Computed values

Task: estimate the rev-vdW-DF2 on r2SCAN+rVV10 geometries result for one Ne atom in hybrid organosilica glass (SiCOH) with CH$_{2}$ substituted for one in four bridging oxygens (simulation cell Si$_{32}$C$_{16}$O$_{48}$H$_{32}$) (at the bottleneck of one simulation cell, in a ring of 9 Si, 3 C and 6 O atoms, centered 1 Å from the nearest atom of the unperturbed glass, shortest contact Ne–H 2.08 Å) (remark: not checked against measurements; the glass is a bond-switching model).
Answer: barrier to permeation (highest point of the easiest path through the glass, relative to the free gas) 0.51 eV and barrier to diffusion (highest point of the easiest path through the glass, relative to the lowest site) 0.59 eV

Task: estimate the rev-vdW-DF2 on r2SCAN+rVV10 geometries result for one CO molecule in hydrogenated amorphous carbon (a-C:H) with 36% H (modelled as C96H54) (remark: not checked against measurements; the glass is a bond-switching model; for the intact gas, which may also react with the glass; in some cells a lower path may be missing).
Answer: barrier to permeation (highest point of the easiest path through the glass, relative to the free gas, median over 5 cells) 1.71 eV and barrier to diffusion (highest point of the easiest path through the glass, relative to the lowest site, median over 5 cells) 1.65 eV

Q: What does PBE0-D3(BJ) on r2SCAN+rVV10 geometries give for one Ar atom in SiBCN (amorphous, 8 at% H, model formula Si$_{28}$B$_{24}$N$_{54}$C$_{8}$H$_{10}$) (at the bottleneck of one simulation cell, in a ring of 8 Si, 3 B and 11 N atoms, centered 1.98 Å from the nearest atom of the unperturbed glass, shortest contact Ar–H 2.27 Å) (remark: not checked against measurements; the glass is a bond-switching model)?
A: The barrier to permeation (highest point of the easiest path through the glass, relative to the free gas) is 1.45 eV.

Q: What does PBE0-D3(BJ) on r2SCAN+rVV10 geometries give for one He atom in hydrogenated amorphous SiC with 42 atomic percent hydrogen (simulated as Si$_{40}$C$_{44}$H$_{60}$) (one cell's bottleneck, 12 Si/12 C ring, center 1.6 Å from nearest undisplaced glass atom, min. contact He–H 1.82 Å) (remark: not checked against measurements; the glass is a bond-switching model)?
A: The barrier to permeation (highest point of the easiest path through the glass, relative to the free gas) is 0.56 eV and the barrier to diffusion (highest point of the easiest path through the glass, relative to the lowest site) is 0.54 eV.

Q: What does r2SCAN on r2SCAN+rVV10 geometries give for one H2 molecule in phosphosilicate glass with one P to eight Si (modelled as Si32P4O74) (at one cell's bottleneck, in a ring of 9 Si, 1 P and 10 O atoms, centred 2.13 Å from the nearest atom of the undisturbed glass, closest contact H to O 2.35 Å) (remark: not checked against measurements; the glass is a bond-switching model)?
A: The barrier to permeation (highest point of the easiest path through the glass, relative to the free gas) is 0.33 eV and the barrier to diffusion (highest point of the easiest path through the glass, relative to the lowest site) is 0.37 eV.

Q: What does r2SCAN+rVV10 give for one H2O molecule in SiO$_{2}$ (amorphous, low density) (diffusion bottleneck in a single cell, its center 3.12 Å from the closest atom of the guest-free glass, closest contact d(H–O) = 2.25 Å) (remark: not checked against measurements; the glass is a bond-switching model; a lower path may be missing)?
A: The barrier to permeation (highest point of the easiest path through the glass, relative to the free gas) is -0.26 eV, the barrier to diffusion (highest point of the easiest path through the glass, relative to the lowest site) is 0.24 eV and the zero-point correction to the barrier to permeation is 0.04 eV.

Task: estimate the r2SCAN on r2SCAN+rVV10 geometries result for one Cl2 molecule in OSG (SiCOH) with two methyl groups per three Si atoms (modeled as Si$_{27}$C$_{18}$O$_{45}$H$_{54}$) (diffusion bottleneck in a single cell, its center 1.57 Å from the closest atom of the guest-free glass, closest contact d(Cl–H) = 2.40 Å) (remark: not checked against measurements; the glass is a bond-switching model; for the intact gas, which may also react with the glass).
Answer: barrier to permeation (highest point of the easiest path through the glass, relative to the free gas) 0.69 eV and barrier to diffusion (highest point of the easiest path through the glass, relative to the lowest site) 0.75 eV

Q: What does r2SCAN on r2SCAN+rVV10 geometries give for one H2 molecule in amorphous InGaZnO4 (at one cell's bottleneck, in a ring of 2 Ga, 1 In, 2 Zn and 5 O atoms, centred 1.55 Å from the nearest atom of the undisturbed glass, closest contact H to O 1.86 Å) (remark: not checked against measurements; a learned potential made the glass; bonds of the glass change; for the intact gas, which may also react with the glass)?
A: The barrier to permeation (highest point of the easiest path through the glass, relative to the free gas) is 1.87 eV.

Task: estimate the rev-vdW-DF2 on r2SCAN+rVV10 geometries result for one Ne atom in amorphous SiO2 with one OH group to six Si (modelled as Si36O75H6) (at one cell's bottleneck, in a ring of 7 Si and 7 O atoms, centred 2.15 Å from the nearest atom of the undisturbed glass, closest contact Ne to O 2.52 Å) (remark: not checked against measurements; the glass is a bond-switching model).
Answer: barrier to permeation (highest point of the easiest path through the glass, relative to the free gas) 0.34 eV and barrier to diffusion (highest point of the easiest path through the glass, relative to the lowest site) 0.44 eV

Task: estimate the rev-vdW-DF2 on r2SCAN+rVV10 geometries result for one H2O molecule in HfAl$_{2}$O$_{5}$ with an amorphous structure (remark: not checked against measurements; a learned potential made the glass; for the intact gas, which may also react with the glass; may be too low, as a cell with no path isn't counted; in some cells the gas reacts beyond the saddle).
Answer: barrier to permeation (highest point of the easiest path through the glass, relative to the free gas, median over 2 cells) 1.84 eV

Task: estimate the r2SCAN on r2SCAN+rVV10 geometries result for one HCl molecule in organosilicate glass (SiCOH) with one methyl group to three Si (modelled as Si30C10O55H30) (at one cell's bottleneck, centred 1.02 Å from the nearest atom of the undisturbed glass, closest contact H to O 1.89 Å) (remark: not checked against measurements; the glass is a bond-switching model).
Answer: barrier to permeation (highest point of the easiest path through the glass, relative to the free gas) 0.68 eV and barrier to diffusion (highest point of the easiest path through the glass, relative to the lowest site) 0.91 eV

Q: What does rev-vdW-DF2 on r2SCAN+rVV10 geometries give for one H2 molecule in borosilicate glass with four B to 15 Si (modelled as Si30B8O72) (remark: not checked against measurements; the glass is a bond-switching model; in some cells one of the path's saddles is unconfirmed, so the barrier may be too low)?
A: The barrier to permeation (highest point of the easiest path through the glass, relative to the free gas, median over 5 cells) is 0.36 eV and the barrier to diffusion (highest point of the easiest path through the glass, relative to the lowest site, median over 5 cells) is 0.47 eV.

Q: What does r2SCAN on r2SCAN+rVV10 geometries give for one CH4 molecule in Si$_{36}$N$_{22}$C$_{28}$H$_{54}$ model of a-SiCN:H at 39 at% H (remark: not checked against measurements; the glass is a bond-switching model; in some cells one of the path's saddles is unconfirmed, so the barrier may be too low)?
A: The barrier to permeation (highest point of the easiest path through the glass, relative to the free gas, median over 5 cells) is 0.96 eV and the barrier to diffusion (highest point of the easiest path through the glass, relative to the lowest site, median over 5 cells) is 0.91 eV.

Task: estimate the rev-vdW-DF2 on r2SCAN+rVV10 geometries result for one He atom in Ga$_{2}$O$_{3}$ with an amorphous structure (diffusion bottleneck of a single cell, in an Ga5O5 ring, centered 1.52 Å from the closest atom of the guest-free glass, closest contact d(He–O) = 1.98 Å) (remark: not checked against measurements; a learned potential made the glass).
Answer: barrier to permeation (highest point of the easiest path through the glass, relative to the free gas) 1.91 eV and barrier to diffusion (highest point of the easiest path through the glass, relative to the lowest site) 1.75 eV

Q: What does r2SCAN+rVV10 give for one HCl molecule in amorphous silicon oxycarbide with 9% C and no H (modelled as Si42C10O64) (at one cell's bottleneck, in a ring of 9 Si and 9 O atoms, centred 2.43 Å from the nearest atom of the undisturbed glass, closest contact H to O 2.16 Å) (remark: not checked against measurements; the glass is a bond-switching model; for the intact gas, which may also react with the glass; the top is approximate, as no saddle converged)?
A: The barrier to permeation (highest point of the easiest path through the glass, relative to the free gas) is 0.58 eV, the barrier to diffusion (highest point of the easiest path through the glass, relative to the lowest site) is 1.13 eV and the zero-point correction to the barrier to permeation is 0.07 eV.

Task: estimate the rev-vdW-DF2 on r2SCAN+rVV10 geometries result for one Cl2 molecule in fluorosilicate glass (SiOF) with 7% F (modelled as Si36F8O68) (at one cell's bottleneck, in a ring of 11 Si and 11 O atoms, centred 1.98 Å from the nearest atom of the undisturbed glass, closest contact Cl to F 2.76 Å) (remark: not checked against measurements; the glass is a bond-switching model).
Answer: barrier to permeation (highest point of the easiest path through the glass, relative to the free gas) 1.20 eV and barrier to diffusion (highest point of the easiest path through the glass, relative to the lowest site) 1.59 eV